1. hydroxylated α-Al2O3(0001) (5.1 terminal OH/nm², 5.1 bridging OH/nm²), surface Al atom (bonded to 4 O, and to O of the adsorbate; 1.6 Å below the adsorbate-free surface's top heavy atom) beside intact adsorbed acetic acid, adsorption density 0.73 nm⁻²: r²SCAN ΔSCF on r²SCAN+rVV10 geometries (remark: a bond of the surface opens) core-level Al 2p3/2 binding-energy shift (relative to the substrate's own line) 0.71 eV, initial-state part of the Al 2p3/2 shift (relative to the substrate's own line) 0.36 eV, final-state (screening) part of the Al 2p3/2 shift (relative to the substrate's own line) 0.35 eV
2. AlN(0001), with three F for every four top Al atoms, surface Al atom (bonded to 3 N and F; 1.8 Å below the adsorbate-free surface's top heavy atom; one of 2 alike) beside intact adsorbed HBr, coverage 1.00 per nm²: r²SCAN ΔSCF on r²SCAN+rVV10 geometries (remark: its lab check passed, but had no case like this; the slab has an unscreened polarization field; the slab's own field lowers the top's lines by roughly 0.55 eV against the substrate's; at best metastable, as a reacted form is lower; a bond of the surface opens) core-level Al 2p3/2 binding-energy shift (relative to the substrate's own line) 0.90 eV, initial-state part of the Al 2p3/2 shift (relative to the substrate's own line) 0.61 eV
3. clean Cu2O(111) surface, Al atom (in CH3AlCl; bonded to C and Cl, and to 2 O of the surface) of reacted AlMe2Cl (split into CH3AlCl (on Cu and O) and CH3O (with O from the slab, with no bond to the surface)), adsorption density 0.81 nm⁻²: HSE06 ΔSCF on r²SCAN+rVV10 geometries (remark: not checked against measurements; another termination may be more stable; the surface is metastable, as it has a lower form; other products may be lower) core-level Al 2p3/2 binding-energy shift (relative to Al bonded to 2 C and Cl in gaseous AlMe2Cl) -1.02 eV
4. uncovered (110) face of molybdenum, Al atom (bonded to 3 H and N, and to 3 Mo of the surface) of intact adsorbed AlH3(NMe3), adsorption density 0.89 nm⁻²: RPBE ΔSCF on r²SCAN+rVV10 geometries (remark: not checked against measurements; at best metastable, as a reacted form is lower) core-level Al 2p3/2 binding-energy shift (relative to Al bonded to 3 H and N in gaseous AlH3(NMe3), after adding the adsorbate-free surface's work function) -0.76 eV
5. bare Al(111), Al atom (in C2H6Al; bonded to 2 C, and to 2 Al of the surface) of the adsorbed product of the step AlHMe2 → AlMe2* + H*, coverage 0.91 per nm²: r²SCAN ΔSCF on r²SCAN+rVV10 geometries (remark: not checked against measurements; the product may have lower forms) core-level Al 2p3/2 binding-energy shift (relative to Al bonded to H and 2 C in gaseous AlHMe2, after adding the adsorbate-free surface's work function) -3.40 eV, initial-state part of the Al 2p3/2 shift (relative to Al bonded to H and 2 C in gaseous AlHMe2, after adding the adsorbate-free surface's work function) 0.22 eV, final-state (screening) part of the Al 2p3/2 shift (relative to Al bonded to H and 2 C in gaseous AlHMe2, after adding the adsorbate-free surface's work function) -3.62 eV
6. amorphous Ta2O5 with 4.7 OH per nm², Al atom (in C4H10Al; bonded to 2 C, and to 2 O of the surface) of the adsorbed product of the step O-H* + AlEt3 → O-AlEt2* + C2H6, coverage 0.79 per nm²: r²SCAN ΔSCF on r²SCAN+rVV10 geometries (remark: not checked against measurements; one small patch, and a learned potential made the glass; the surface is metastable, as it has a lower form; the product may have lower forms) core-level Al 2p3/2 binding-energy shift (relative to Al bonded to 3 C in gaseous AlEt3) -1.88 eV, initial-state part of the Al 2p3/2 shift (relative to Al bonded to 3 C in gaseous AlEt3) -0.77 eV, final-state (screening) part of the Al 2p3/2 shift (relative to Al bonded to 3 C in gaseous AlEt3) -1.11 eV
7. clean GaAs(110) surface, Al atom (in C2H6Al; bonded to 2 C, and to 2 As of the surface) of the adsorbed product of the step AlMe3 → AlMe2* + Me*, adsorption density 0.74 nm⁻²: PBEsol ΔSCF on r²SCAN+rVV10 geometries (remark: not checked against measurements; the product may have lower forms) core-level Al 2p3/2 binding-energy shift (relative to Al bonded to 3 C in gaseous AlMe3) -1.42 eV